According to r²SCAN, CaTi(BO3)2 [R-3, #148] has a net spin moment of 0.00 μB/atom.

At the r²SCAN level, ErTaOs2 [P4/mmm, #123] shows a ρ of 17.35 g/cm^3, an energy relative to the most stable decomposition products of -9 meV per atom and a DOS(E_F) of 0.15 per eV per atom.

According to r²SCAN, BaTa2O6 (barium metatantalate) [Fm-3m, #225] has an atomic volume of 14.1 Å^3/atom.

According to the study of a defect in DD-RSH-CAM (on r2SCAN's structures), Br vacancy in K2SrBr3Cl [Pnnm] has a DD-RSH-CAM acceptor transition level of the defect relative to the valence band maximum of 6.89 eV, a deepest defect level from the nearest band edge (DD-RSH-CAM) of 1.70 eV and an anion vacancy donor level below the conduction band minimum (DD-RSH-CAM) of 1.70 eV.

At the r2SCAN+rVV10 level, LiSnS2 (01-11) [P-3m1, #164] shows a specific surface energy of 0.23 J/m2.

According to r²SCAN, ThPd3 [P63/mmc, #194] has a ρ of 12.32 g/cm^3, a crystal binding energy relative to isolated atoms of 5.49 eV/atom and a DOS(E_F) of 0.296 per eV per atom.

According to PET-MAD corrected by r2SCAN+rVV10, by classical dynamics, KCu3Te2 [C2/m] (element: Cu, temperature: 600, vacancies: 0) has an Arrhenius barrier E_act for Cu diffusion in the ideal crystal, by MD with a DFT-corrected force field of 0.92 eV.

At the r2SCAN (on a learned potential's structures, which DFT didn't relax again where its forces were small, with any size correction from that potential's own relaxations) level, BaLa2ZnO5 [I4/mcm] (ion: Cu, by: interstitial, directions: 1) shows an E_m(Cu_i) of 1.36 eV.

According to GGA-PBE, LaAl2Ge2 (10-11) [P-3m1, #164] has a specific surface energy of 0.63 J/m2.

According to r²SCAN, Ca3AlP3 [Pnma, #62] has an atomic volume of 22.8 Å^3/atom.

At the VASP (PBEsol with hybrid band edges) level, WSe2 grown in a hydrogen ambient (10^−0.5 bar, 675 °C, anion share 0.6) with Nb at a doping level of 10^19.7 cm⁻³ and given a post-growth anneal at 650 °C (remark: an upper limit) shows a log10 of the compensating charge concentration in cm⁻³ of 12.

At the r²SCAN level, Nd6Cu2Al10H [P-6, #174] (spin-restricted) shows a formation energy of -0.46 eV/atom.